Computed values

| crystal | symmetry | system | functional | result |
|---|---|---|---|---|
| Zr2Co2Au | P4/mbm | (101) surface, 10.3 Å film | PBEsol | WF 3.71 eV |
| Sc3HfC2S2 | P3m1 | - | PBEsol | formation energy per atom -1.44 eV per atom |
| VCdI4 | - | neutral vacant vanadium site (Va_{V}) in a sheet, calculated in a cell of 36 atoms | HSEsol | ionization potential (IP) 6.37 eV |
| MgAg2SiTe2S2 | C2 | - | PBEsol | bulk elastic modulus 52 GPa |